Calculated properties

r2SCAN+rVV10 run on Hf5NbRu4(101) surface (P4/mmm), 12.6-Å-thick slab finished: DOS within ~0.2 eV of E_F = 0.509 states/eV per atom
r2SCAN run on Sc2NbZn (P4/mmm), (110) surface, 8.7 Å film finished: vacuum work function = 3.8 eV
PBEsol run on CsLiZrF6 (P312) finished: lowest zone-centre optic mode frequency (negative when imaginary) = 47.14 1/cm, one-third of the trace of the high-frequency dielectric tensor = 2.079, n_avg (long-wavelength limit, mean over directions) = 1.442, Δn (n_e − n_o) = -0.002
DSH run on Al7P6As (Imm2), neutral Al monovacancy (site 2 of 4), periodic cell with 28 atoms (remark: doubtful: the moment doesn't fit the electron count, so bands are partly filled on this k-mesh) finished: calculated widest DOS gap near the Fermi level E_F = 0.933 eV, calculated energy gap between occupied and unoccupied states = 0.000 eV, net spin magnetic moment per cell = 1.499 Bohr magnetons, max. atomic spin moment m_s = 0.236 Bohr magnetons
PET-MAD-S 1.6 (machine-learned potential) run on antifluorite K2Po finished: formation energy = -1.1 eV atom⁻¹
HSE06 run on CsCl-type RhIn, Ti incorporated on the Rh sublattice, 1 out of 16 finished: DOS within ~0.4 eV of E_F = 0.300 states/eV per atom, spin polarisation of the electronic states near the Fermi level = 16.74 %, net spin magnetic moment per cell = 3.065 Bohr magnetons, max. atomic spin moment m_s = 1.675 Bohr magnetons
MS-PBEl run on D019 MoIr3, Y incorporated on the Mo sublattice, 1 out of 6 finished: DOS within ~0.4 eV of E_F = 0.513 states/eV per atom
LDA run on ordered Ba0.5Sr0.5MgBi2 (I4mm), Pb incorporated on the Bi sublattice (site 2 of 3), 1 out of 20 (remark: doubtful) finished: net spin magnetic moment per cell = 0.174 Bohr magnetons, max. atomic spin moment m_s = 0.010 Bohr magnetons
r2SCAN run on Co2Pt (Pnma) finished: calculated E_g = 0.0 eV
r2SCAN run on Fe4P2O11 (P-1) (remark: not the ground state) finished: crystal density = 4.227 g/cm^3, mean nearest-neighbour (NN) spacing = 1.680 Å, length of lattice vector a = 5.022 Å, unit-cell parameter b = 6.384 Å, cell length c = 6.470 Å, mean nearest-neighbour (NN) distance of phosphorus for a coordination number of 4 = 1.541 Å
r2SCAN+D4 run on Cs2Zn3S4 (Ibam), neutral Zn monovacancy (site 1 of 2), periodic cell with 36 atoms finished: net spin magnetic moment per cell = 2 Bohr magnetons, max. atomic spin moment m_s = 0.294 Bohr magnetons
r2SCAN run on MgCo2B2 (I4/mmm), (100) surface, 5.1 Å film finished: DOS within ~0.2 eV of E_F = 0.427 states/eV per atom